Formula & Space group & Case & Method & Remark & Result \\
\hline
Ag & #225 & unsupported (100) film with a thickness of 1.23 nm, made, 6 monolayers & RPBE on rescaled r2SCAN geometries & not checked against measurements & excess energy over the bulk crystal (0 K) 0.112 eV/atom; excess energy per nominal surface area (0 K) 0.61 J/m² \\
SiBrCl$_{2}$ surface species on ScSi(010) with Sc and Si in the topmost layer (axis lengths c < a < b) & - & - & RPBE//rev-vdW-DF2 & the same calculation in rev-vdW-DF2 missed its lab check; the program warned about an electronic state; some starts fell apart, so it may be short-lived & formation energy (against HCl(g), SiH4(g), HBr(g) and H2(g)) -3.68 eV \\
5-layer stack of BN in Ab Bc Ab Bc Ab stacking & - & bottom-up stacking notation, uppercase anions & rev-vdW-DF2 & not checked against measurements & valence band maximum relative to the vacuum above -6.036 eV; conduction band minimum relative to the vacuum above -1.741 eV \\
amorphous oxide with a metal composition of In:Ga:Zn = 3:1:2 & - & O atom (bonded to 3 In and 1 Zn; 3.35 Å from the defect) (the lower in coupling of 2 such) at interstitial H (charge -1; as a hydroxyl; nearest metals Zn at 2.4 Å, Zn at 2.4 Å, Zn at 2.5 Å, In at 2.8 Å and In at 2.9 Å) & HSE06 on r2SCAN geometries & such values missed their lab check; a learned potential made the glass; metals trap two of the electrons, and in HSE06 such forms are almost never as stable as charge +1 & quadrupole coupling C_Q of ¹⁷O -3.13 MHz \\